cubic InAs [No. 216], silver interstitial / r2SCAN+rVV10 with HSE06 band edges (remark: a lower state may be missing; this method missed its lab check) / most positive stable charge state: 1 e / minimum stable charge state: 0.00 e